In₆TeS₂Se₃ [#8], ultrathin sheet, 1L nanosheet by HISS (remark: doubtful) => CBM depth below vacuum 3.95 eV
orthorhombic nickel germanide(100), 10.6 Å thin film by LDA => calculated band-gap energy 0.00 eV
CdZn₂S₂Te [#44], P on the Te site, site fraction 1/5 by MS-B86bl => cell spin magnetic moment 1 μ_B, maximum local spin moment 0.212 μ_B
TiHf₄NbC₆ [#156], O on the C site (site 1 of 6), site fraction 1/24 by GGA-PBEsol => N(E) within ~0.4 eV of EF 0.205 states/eV per atom
Zn2Cr3AlSe8 [R-3m] by HSE => calculated largest eigenvalue gap in the neighborhood of the Fermi level 1.371 eV, calculated occupied-unoccupied gap 1.371 eV, maximum local spin moment 3.142 μ_B
FeCuPd₈Pt [#8] by MS1 => N(E) within ~0.4 eV of EF 0.985 states/eV per atom, spin polarization ratio near the Fermi energy -17.66 %, maximum local spin moment 3.510 μ_B
V2MoAu [P4/mmm], neutral V vacancy, 32-atom cell by GGA-PBEsol => N(E) within ~0.4 eV of EF 1.063 states/eV per atom
PbRu₂O₆(11-20) [#162], 10.5 Å thin film by r2SCAN+rVV10 (remark: doubtful: so small a gap may close between the k-points) => calculated band-gap energy 0.03 eV
chalcopyrite silver aluminum selenide, P on the Se site, site fraction 1/16 by r²SCAN => substitutional energy 1.68 eV
Y₄Ni₃PdAs₄ [#25] by GGA-PBEsol (remark: doubtful: the cell and its end members may not have kept one structure) => mixing enthalpy with respect to Pnma YPdAs and Pnma YNiAs 21.89 meV per atom
Sr4Pd5Zn3 [P-6m2] by r²SCAN => lattice constant a 4.414 Å, c-axis length 16.93 Å
TaPt₆Al [#123], Si on the Al site, site fraction 1/4 by GGA-PBEsol => N(E) within ~0.4 eV of EF 0.373 states/eV per atom